Calculated properties

When the reaction of adsorbed IrCl3 with adsorbed AlH2 to form adsorbed AlH2Cl and IrCl2 on Ir(111) is calculated with rev-vdW-DF2 (remark: this method missed its lab check; a bond is so stretched that an adsorbate may be little more than its pieces; no saddle, as the path falls straight to the products), the peak energy of the proposed reaction pathway with respect to the separately adsorbed reactants is 0.27 eV.

When an O atom (bonded to 2 In and 2 Zn; 2.77 Å from the defect) at an O vacancy (charge 0; the missing O was bonded to 1 In, 1 Ga and 1 Zn; nearest metals Ga at 1.4 Å, In at 1.8 Å, Zn at 2.5 Å, In at 3.5 Å and In at 3.5 Å) in amorphous InGaZnO_x (In/Ga/Zn molar ratio 1/1/4) is calculated with HSE06 on r2SCAN geometries (remark: such values missed their lab check; a learned potential made the glass), the ¹⁷O C_Q is 3.29 MHz.